First-principles data

According to r2SCAN+rVV10, HfGe2O6 (C2/c) has an average volume per atom of 13.9 A^3/atom.

At the r2SCAN+U+rVV10 level, YMoSbO6 (P-42_1m) shows an elastic shear modulus of 34 GPa and a Young's modulus of elasticity of 86 GPa.

According to r2SCAN+rVV10, a neutral vacancy on the germanium sublattice (V(Ge)) in Zn3GeTe5 (P1) (Ge-rich) has a formation energy E_f of 2.03 eV.

According to r2SCAN+rVV10, a (001) slab of NiTe3 (C2/m) (no spin) has a specific surface energy of 0.29 J/m2.